Calculated properties

bare Cu(111), reaction [C5H4N]* + MoO2Cl2 → Cl* + [C5H4N]MoO2Cl* at a full inhibitor layer of pyridine (bound by pyridine → C5H4N* + ½ H2; 4.7 per nm²), 1.48 nm² cell, gas at 10 Pa / transition-state theory on optB88-vdW//r2SCAN+rVV10 (remark: not checked against measurements; from a constrained structure, not a true saddle; the adsorbed precursor is ionized, so this holds only at about one per cell; the product can fall back, so it assumes a further step that takes 1 s; with estimated vibrations) / log10 of the net rate per site in s⁻¹, ignoring competing reactions (250 °C): -17.2 / log10 of the net rate per site in s⁻¹, ignoring competing reactions (400 °C): -16.2 / log10 of the net rate per site in s⁻¹, ignoring competing reactions (550 °C): -15.5
Al2O3/As-terminated In0.5Ga0.5As(001), model's 24 In atoms bonded to four As in the In0.5Ga0.5As in a stack / PBEsol on HSE06 geometries (remark: atoms' shifts narrowly missed their lab check; one small model of the interface; the alloy is an ordered stand-in) / mean initial-state In 3d binding-energy shift (relative to the mean line inside the In0.5Ga0.5As): 0.02 eV / lowest initial-state In 3d binding-energy shift (relative to the mean line inside the In0.5Ga0.5As): -0.21 eV / highest initial-state In 3d binding-energy shift (relative to the mean line inside the In0.5Ga0.5As): 0.46 eV
bare Ru(0001) versus amorphous SiO2 with 4.1 OH per nm², initial uptake of bis(ethylcyclopentadienyl)ruthenium after the inhibitor bis(dimethylamino)dimethylsilane (100 Pa; a full layer wherever it stays), precursor at 10 Pa / transition-state theory on rev-vdW-DF2//r2SCAN+rVV10 (no better than guessing on published processes) (remark: this method missed its lab check on sticking probabilities; first steps on ideal surfaces, not a film's selectivity; one patch of a glass that a learned potential made; the slab has a lower form; this approach missed its lab check on selectivity; uptake on Ru(0001) is rough; uptake on SiO2 may be too high) / log10 of the uptake rate on Ru(0001) over that on SiO2 (150 °C): 30.4 / log10 of the uptake rate on Ru(0001) over that on SiO2 (250 °C): 24.9
free-standing rutile (P42/mnm) GeO2(101) slab with 6 cation layers, (2×1) cell, 1 NH3(ads)/46 Å² on each side / PBEsol on r2SCAN+rVV10 geometries (remark: not checked against measurements; sensitive to the arrangement of H) / magnitude of the difference between its faces' vacuum levels: 0.00 eV
N2H4(ad) → 2 NH2(ad) on Rh(111) (CH2CHCH2 precoverage: 2.0 nm⁻²), periodic surface cell of 1.01 square nanometres / optB88-vdW//rev-vdW-DF2 (remark: the same calculation in rev-vdW-DF2 missed its lab check on clean surfaces' barriers) / activation barrier from the adsorbed reactant: 0.31 eV / reverse activation barrier from the separately adsorbed products: 1.76 eV / energy of the transition state less that on the clean surface, both relative to the gas: 0.28 eV
bare amorphous Al2O3, surface O atom (bonded to 2 Al, and to Al of the adsorbate; 0.1 Å above the adsorbate-free surface's top heavy atom; one of 2 alike) beside reacted AlMe3 (split into C2H6Al (on Al and O) and CH3 (on Al)), coverage 0.90 per nm² / r2SCAN+rVV10 (remark: one small patch, and a learned potential made the glass; other products may be lower) / shortest bond length O-Al: 1.78 Å / longest bond length O-Al: 1.89 Å / bond length O-Al (to the adsorbate): 1.83 Å
adsorbed atomic P on Si-terminated PtSi(011) (cell with b < a < c) / RPBE//rev-vdW-DF2 (remark: the same calculation in rev-vdW-DF2 missed its lab check) / formation energy (against PH3(g) and H2(g)): 0.16 eV
CuAl2 (I4/mcm, No. 140), copper-site ruthenium (RuCu) / r2SCAN / Bader charge of Ru: -4.17 e / magnetic moment of Ru: 0.0 μB / relaxation volume: 3.9 Å³ / shortest Ru-Cu distance: 2.51 Å / shortest Ru-Al distance: 2.53 Å
reaction H2* → 2 H* on Ni/Si-terminated NiSi(111) precovered with 10.4 Si per nm², periodic surface cell of 1.16 square nanometres / rev-vdW-DF2 / H-H distance in the transition state (breaking bond): 0.85 Å / magnitude of the transition state's imaginary frequency (rigid slab): 144 cm-1 / net Bader charge on the adsorbate in the transition state: -0.13 e / zero-point correction to the forward barrier: 0.01 eV
reaction Ru(dmbd)(CO)3* → Ru(dmbd)(CO)2* + CO* on Ru(10-11), dmbd: 2,3-dimethylbutadiene / r2SCAN+rVV10//rev-vdW-DF2 (remark: the same calculation in rev-vdW-DF2 missed its lab check; it probably has a faster way to split) / activation barrier from the adsorbed reactant: 0.03 eV / energy of the transition state relative to the gas-phase reactant: -5.14 eV
Ti adatom on freestanding monolayer buckled arsenene / rev-vdW-DF2 (remark: depends on the cell's size; not checked against measurements) / binding energy of the free neutral atom to the sheet (positive if bound): 4.37 eV
reaction CNH* → NH* + C* on Si-terminated ZrSi2(021) (axes c < a < b) / rev-vdW-DF2 (remark: this method missed its lab check) / activation barrier from the adsorbed reactant: 0.85 eV
SiO2 (P3121, No. 152), α-quartz phase, under hydrostatic tensile stress / r2SCAN (remark: the structure may change to another form before the highest stress) / strain energy (at 4% mean linear strain): 19.3 meV/atom / strain energy (at 4.2% mean linear strain): 22.8 meV/atom / strain energy (at 4.5% mean linear strain): 26.9 meV/atom / strain energy (at 5% mean linear strain): 37.0 meV/atom / strain energy (at 6% mean linear strain): 64.1 meV/atom / strain energy (at 8% mean linear strain): 144.6 meV/atom
GaAs (F-43m, No. 216), Si_Ga at the As core of the 90° Shockley partial dislocation, Burgers vector 1/6⟨112⟩, line along ⟨110⟩, glide plane (111), core structure: glide set, with the double-period reconstruction, one defect per 16.0 Å of line / r2SCAN (remark: not checked against measurements; includes the potential of a charged line, which depends on the cell) / transition level above the bulk valence band (+1/-1, at the core): 0.39 eV / transition level above the bulk valence band (-1/-2, at the core): 0.46 eV / transition level above the bulk valence band (-2/-3, at the core): 0.74 eV
F on O's site in amorphous Ga-Zn oxide (Ga:Zn = 5:1), charge -1, as a fluoride ion, with two electrons trapped near it, with F bonded to Ga at 1.88 Å, Ga at 2.24 Å / r2SCAN (remark: a learned potential made the glass) / highest harmonic wavenumber of the defect's atoms, with the host held: 426 cm-1 / Bader charge of that F: -0.81 e
SiHI3 adsorbate on (021)-oriented C49 TiSi2 terminated by its Si plane (lattice constants a < c < b) / detailed balance with unit sticking on r2SCAN+rVV10//rev-vdW-DF2 (remark: the same calculation in rev-vdW-DF2 missed its lab check on binding energies) / log10 of the desorption rate constant in s⁻¹ (200 °C): 11.8 / log10 of the desorption rate constant in s⁻¹ (300 °C): 12.6 / log10 of the desorption rate constant in s⁻¹ (400 °C): 13.2
MoI4 adsorbed on the (110) facet of tetragonal-phase MoSi2 terminated by molybdenum and silicon / r2SCAN+rVV10//rev-vdW-DF2 (remark: the same calculation in rev-vdW-DF2 missed its lab check) / adsorption energy (negative if bound): -6.12 eV / formation energy (against Mo(s), HI(g) and H2(g)): -7.47 eV
aqueous equilibrium [Zn(H2O)6]²⁺ + C2H4O7P2⁴⁻ ⇌ [Zn(C2H4O7P2)(H2O)3]²⁻ + 3 H2O, ligand, in any protonation state: 1-hydroxyethane-1,1-diphosphonate / r2SCAN-D4/SMD//B3LYP-D4 with no outer waters (remark: the same calculation in ωB97M-V/SMD missed its lab check; the method's mean absolute error on like measurements is 8.8 log units) / log10 of the binding constant at 25 °C: 29.1
gas-phase electron-impact dissociative ionization e + NbCl3 → NbCl2⁺ + Cl + 2e / PBE0-D3(BJ)//ωB97X-D3(BJ) (remark: not checked against measurements) / thermochemical threshold energy at 0 K: 12.34 eV
amorphous In-Ga-O with In:Ga = 1:1, O atom (of a hydroxyl; neighbours Ga at 1.86 Å (which has 4 O), In at 2.14 Å (5 O); H at 1.038 Å; 1.04 Å from the defect) at interstitial H (charge +1; as a hydroxyl; nearest metals Ga at 2.4 Å, In at 2.7 Å, Ga at 2.8 Å, In at 2.9 Å and In at 3.1 Å) / r2SCAN with half a core hole (remark: such values missed their lab check; a learned potential made the glass; includes a lasting rearrangement of the glass) / shift of the onset of the O K-edge absorption (relative to the same atom without the defect): 1.53 eV / shift of the centroid of the O K-edge absorption (relative to the same atom without the defect): 1.77 eV
Sb_S point defect in suspended monolayer 1T-HfS2 / rev-vdW-DF2 (remark: such values missed their lab check) / transition level above valence band (+2/+1): 0.19 eV / transition level below conduction band (+2/+1): 1.03 eV / transition level relative to the vacuum level (+2/+1): -6.33 eV / transition level above valence band (+1/0): 0.60 eV / transition level below conduction band (+1/0): 0.62 eV / transition level relative to the vacuum level (+1/0): -5.92 eV
cleavage of the Ge–Si bond by aqueous OH⁻ in the GeH(GeH3)2-SiH3 cluster model of SiGe, direct mechanism with no adduct intermediate, 3 additional explicit waters, etchant concentration 1 mol/L / ωB97M-V/C-PCM//B3LYP-D4 (remark: this method missed its lab check; ωB97M-V's barriers for Ge and SiGe are far above those from measured etch rates) / Gibbs energy barrier at 25 °C (largest rise from the reactants or any minimum reached first): 120.7 kJ/mol / log10 of the Eyring rate per bond in s⁻¹ (25 °C, 1 mol/L of etchant): -8.4
Ge on In's site beside a vacancy of Se in free-standing monolayer InSe / rev-vdW-DF2 (remark: not checked against measurements) / binding energy (positive if they attract) (between neutral defects): 0.45 eV
ordered Ge0.25Si0.75 (P-4m2, No. 115), interstitial phosphorus atom (P_{i}), ordered alloy, chemical potentials referenced to the elemental phases / r2SCAN with HSE06 band edges (remark: a lower state may be missing; not checked against measurements) / formation energy with Fermi level in mid gap: 3.23 eV / most stable charge with Fermi level in mid gap: 0.00 e